DFT results

3C-SiC (F-43m), W on Si's site, 3C polytype, charge +1, spin 1/2, about D2d symmetry
functional: r2SCAN on HSE06 geometries
integrated spin density summed over all C sites: 0.13 electrons
integrated spin density summed over all Si sites: 0.18 electrons
integrated spin density summed over all W sites: 0.69 electrons